First-principles data

| Formula | System | Theory | Remark | Solution energy (taking up monoclinic ZrO2 and giving off rutile TiO2) [eV per Zr] | Change on doping in the vacuum-level step (face near the dopants minus far face) [eV] |
|---|---|---|---|---|---|
| anatase TiO2 (101) (bulk I41/amd, free-standing slab, 6 cation layers) | 2×1 cell, bare, 1 Zr_Ti per 39 Å² cell, dopants in the outermost cation layer | r2SCAN+rVV10 | not checked against measurements | 0.525 | 0.15 |